DFT results

At the PET-OMat-S (machine-learned potential) level, Au2Ni2In2BiSb (space group Pm) shows a G_Hill of 21.87 GPa, a Hill-averaged Young's modulus of 60.35 GPa, a VRH Poisson's ratio of 0.380, a speed of sound (longitudinal, polycrystalline) of 3.275 km s⁻¹, a transverse sound velocity v_t of the polycrystalline aggregate of 1.442 km s⁻¹ and a Debye temperature Θ_D from the average sound velocity of 175.3 K.
According to AM05, Co2B (space group I4/mcm) (no spin) (remark: doubtful: it includes the strain energy of another functional's geometry) has a ΔE vs. the FM-initialized calculation of 66.41 meV per Co atom.